| Compound | System | Functional | Remark | Result |
|---|---|---|---|---|
| bare m-HfO2(001) surface | etch step ClF3(g) → ClF (near the surface, with no covalent bond to it) + F (on 1 Hf and 1 O) + F (on 2 Hf) (ClF3 breaking its Cl-F bond), simulation cell with a 1.06 nm² cross-section parallel to the surface | ωB97M-V//r²SCAN+rVV10 | not checked against measurements; the surface is metastable, as it has a lower form | ΔE_rxn (separated reactants → product) -2.86 eV |
| N2H4(ads) → NH2NH(ads) + H(ads) on Ru(0001) at a PhEt precoverage of 1.3 nm⁻² | 1.59 nm² cell, PhEt: ethylbenzene | RPBE//rev-vdW-DF2 | not checked against measurements | ΔEr (each adsorbed species calculated separately) -0.66 eV |